DFT (PBEsol) predicts that the band of the symmetric W-F stretch of F bonded to W (one mode per cell) at the reacting site after the step O-SiMe3* + WF6 → O-WF5* + SiMe3F (earlier: SiMe3(NMe2) binds at O-H and loses NMe2 as HNMe2) on OH-terminated α-cristobalite SiO2(101) with 4.9 single Si-OH groups per nm² (1.6 nm² per periodic cell) (remark: such values missed their lab check in r2SCAN+rVV10; the product may have lower forms; less sure, as it couples to atoms that were held) has a ν̃_harm of 716 1/cm.